Computed values

An In atom (bonded to 6 O; to 5 O without the defect; 2.70 Å from the defect) at interstitial H (charge +1; as a hydroxyl; nearest metals Zn at 2.3 Å, In at 2.6 Å, In at 2.7 Å, In at 2.7 Å and In at 2.8 Å) in amorphous In-Zn oxide (In:Zn = 2:1) was studied in r2SCAN (remark: not checked against measurements; a learned potential made the glass; the structure isn't a minimum in HSE06; without the cell's charged background, about 0.2 eV higher per unit of positive charge; with the core hole its sign may differ), where its In 1s BE shift (initial state only) vs. mean In BE of the defect-free film equals 0.07 eV and its initial-state In 1s core-level binding energy shift relative to the same atom in the defect-free structure equals 0.01 eV.
An In atom (bonded to 5 O; 2.59 Å from the defect) at interstitial H (charge +1; as a hydroxyl; nearest metals In at 2.4 Å, In at 2.6 Å, Ga at 2.8 Å, In at 2.8 Å and In at 3.0 Å) in amorphous InGaO_x (In/Ga = 3/1) was studied in r2SCAN (remark: not checked against measurements; a learned potential made the glass; includes a lasting rearrangement of the glass; without the cell's charged background, about 0.2 eV higher per unit of positive charge; with the core hole its sign may differ), where its In 1s BE shift (initial state only) vs. mean In BE of the defect-free film equals 0.10 eV and its initial-state In 1s core-level binding energy shift relative to the same atom in the defect-free structure equals -0.03 eV.
An In atom (bonded to 4 O and 1 H; to 5 O without the defect; 1.90 Å from the defect) at an O vacancy holding one H (charge +1; as H on metal; the missing O was bonded to 2 In and 2 Zn; nearest metals In at 1.9 Å, Zn at 2.0 Å, Zn at 2.2 Å, In at 3.0 Å and Ga at 3.0 Å) in amorphous oxide with a metal composition of In:Ga:Zn = 1:1:4 was studied in r2SCAN (remark: not checked against measurements; a learned potential made the glass; without the cell's charged background, about 0.2 eV higher per unit of positive charge; with the core hole its sign may differ), where its In 1s BE shift (initial state only) vs. mean In BE of the defect-free film equals 0.21 eV and its initial-state In 1s core-level binding energy shift relative to the same atom in the defect-free structure equals 0.51 eV.
Within r2SCAN, an In atom (bonded to 6 O; 3.85 Å from the defect) at an O vacancy holding one H (charge -1; as H on metal; the missing O was bonded to 4 In; nearest metals In at 2.2 Å, In at 2.3 Å, In at 2.5 Å, In at 2.6 Å and Ga at 3.5 Å) in amorphous oxide with a metal composition of In:Ga:Zn = 3:1:1 (remark: not checked against measurements; a learned potential made the glass; it may ionize in a larger cell; metals trap two of the electrons, and in HSE06 such forms are almost never as stable as charge +1; without the cell's charged background, about 0.2 eV higher per unit of positive charge; with the core hole its sign may differ) is found to have an In 1s BE shift (initial state only) vs. mean In BE of the defect-free film of 0.03 eV and an initial-state In 1s core-level binding energy shift relative to the same atom in the defect-free structure of 0.05 eV.